First-principles data

With HSE06, we obtain for Lu at the Sc position in ScAlO₃ perovskite (1 in 8) a computed widest DOS gap near the Fermi level EF of 6.559 eV and a computed ε(lowest unoccupied) − ε(highest occupied) of 6.559 eV.

Calculations on the (110) facet of tetragonal Au₈Ag [#139] (12.2 Å film) with r²SCAN yield a surface energy of 1.0 J/m².

With HSE06, we obtain for Bi2O2Te [I4/mmm] a computed widest DOS gap near the Fermi level EF of 0.250 eV and a computed ε(lowest unoccupied) − ε(highest occupied) of 0.250 eV.

Calculations on Bi at the Ge position in orthorhombic TiMoSiGe [#25] (1 in 8) with r²SCAN yield a substitution energy E_sub of 1.6 eV.

Calculations on a neutral B interstitial defect in monoclinic Hf₄Zr₃N₈ [#12] (30-atom cell) with r²SCAN yield a maximum host-atom displacement Δr_max of 0.448 Å.

Calculations on the (112̄0) facet of hexagonal SrCuGe [#194] (4.1 Å film) with r2SCAN+SOC yield a computed bandgap of 0.0 eV.

Calculations on Zr at the Hf position in tetragonal Hf₄GeSi [#124] (1 in 16) with r2SCAN+SOC (remark: doubtful: it includes the strain energy of another functional's geometry) yield a substitution energy E_sub of -0.1 eV.

With PBEsol, we obtain for In2GaP2As [P-3m1] a density of states within about 0.4 eV of the Fermi energy of 0.458 states/eV per atom.

With PBEsol+D3(BJ), we obtain for In substituting for Hg (next to 1 S and 3 Se) in Hg3SSe2 [Cm] (1 in 18) (remark: doubtful: it includes the strain energy of another functional's geometry) a substitution energy E_sub of -0.4 eV.

With HSEsol+SOC, we obtain for the (100) facet of tetragonal FrCdP [#129] (15.7 Å film) a computed bandgap of 0.7 eV.

With r²SCAN, we obtain for Bi at the Te position (site 7 of 8) in monoclinic MgCd₆HgTe₈ [#6] (1 in 16) (remark: doubtful: the moment doesn't fit the electron count, so bands are partly filled on this k-mesh) a total magnetization of the cell of 0.778 Bohr magnetons and a maximum spin magnetic moment on a single atom of 0.231 Bohr magnetons.

Calculations on the (10-11) surface of SrOs2O6 [P-31m] (10.2 Å film) with r2SCAN+D3(BJ) yield an E_vac − EF of 4.5 eV.

With r²SCAN, we obtain for the (101̄0) facet of hexagonal Ca₃STe₂ [#194] (7.3 Å film) (remark: doubtful: the cells may differ in a second way, such as a distortion that only some of them made, so their differences needn't come from the stated change) a computed smallest valence-to-conduction band gap at the same k-point of 0.856 eV.

Calculations on the (101̄0) facet of hexagonal RuRh₃ [#194] (9.3 Å film) with HSE06 (remark: doubtful) yield a density of states within about 0.2 eV of the Fermi energy of 1.149 states/eV per atom.

Calculations on P at the Se position (site 2 of 3) in trigonal TaWSSe₃ [#164] (1 in 18) with r2SCAN+D3(BJ) yield a density of states within about 0.4 eV of the Fermi energy of 0.315 states/eV per atom.

Calculations on the (001) facet of orthorhombic Y₃AlSe₂ [#71] (12.7 Å film) with LDA yield a surface energy of 1.3 J/m².

With LDA, we obtain for the (001) surface of IrCo4 [I4/mmm] (8.5 Å film) a density of states within about 0.2 eV of the Fermi energy of 1.675 states/eV per atom, a spin polarization near the Fermi level of -33.31 % and a maximum spin magnetic moment on a single atom of 1.796 Bohr magnetons.

Calculations on Rh at the Co position in hexagonal CaCo₂In₉ [#191] (1 in 6) with PBEsol yield a substitution energy E_sub of -1.0 eV.

Calculations on a two-dimensional structure of orthorhombic CaSn₂S₅ [#59] (3 layers) with N12 yield an electron affinity χ of 4.9 eV.

Calculations on a (100) thin film of Sc₄TiAs₅ (about 8 Å thick ({310} on the underlying cubic axes), with Mg for the outermost Sc) with r²SCAN yield a density of states within about 0.2 eV of the Fermi energy of 0.127 states/eV per atom.

Calculations on the (101̄0) facet of rhombohedral K₂AgNiBr₆ [#148] (4.2 Å film) with LDA yield a maximum spin magnetic moment on a single atom of 1.429 Bohr magnetons.

With PBEsol, we obtain for a neutral Al vacancy (site 1 of 2) in La3Al4Si6 [P-3m1] (52-atom cell, from the pure elements) (remark: doubtful) a ΔEf of 1.4 eV.

Calculations on Ru6Al4SiGe [C2/m] with TM yield a computed bandgap of 0.0 eV.

Calculations on orthorhombic In₇GeN₆As₂ [#25] (far pair) with r²SCAN yield a closest separation of the Ge atom pair of 5.194 Å.

Calculations on the (100) facet of tetragonal Mn₂Zr₂CGe₂ [#139] (5.7 Å film) with HSE03 yield an E_vac − EF of 3.9 eV.

Calculations on trigonal Cs₂CoSe₂F [#164] with PBEsol yield an average volume per atom of 23 Å³ per atom.

With HSE06, we obtain for a neutral vacant Se site (next to 2 Cr and 1 V) in orthorhombic V₂Cr₂GaSe₈ [#44] (26-atom cell) a density of states within about 0.4 eV of the Fermi energy of 0.036 states/eV per atom, a spin polarization near the Fermi level of 97.59 %, a total magnetization of the cell of 20 Bohr magnetons and a maximum spin magnetic moment on a single atom of 3.391 Bohr magnetons.

With PET-MAD-S 1.6 (machine-learned potential), we obtain for a neutral vacant Al site (site 1 of 3) in tetragonal Hf₂CoAl₈ [#123] (33-atom cell, from the pure elements) a ΔEf of 1.6 eV.

Calculations on a neutral native N interstitial in orthorhombic Ti₂VMo₅N₄ [#25] (24-atom cell, from the pure elements) with TPSS (remark: doubtful: it includes the strain energy of another functional's geometry) yield a ΔEf of -2.7 eV.

Calculations on Mn substituting for V in MgVGaO4 [Imma] (1 in 4) with r²SCAN yield a spin polarization near the Fermi level of 99.99 %, a total magnetization of the cell of 10 Bohr magnetons and a maximum spin magnetic moment on a single atom of 3.643 Bohr magnetons.

Calculations on Zr substituting for V in Zn3V2O8 [Cmce] (1 in 4) with r²SCAN yield a substitution energy E_sub of 0.3 eV.

Calculations on Ag2CdSnS2Se2 [Fmm2] with LDA yield a polycrystalline shear modulus in the Voigt-Reuss-Hill approximation of 15.79 GPa, a polycrystalline Young's modulus (Hill) of 43.69 GPa and a Poisson's ratio (Voigt–Reuss–Hill average) of 0.383.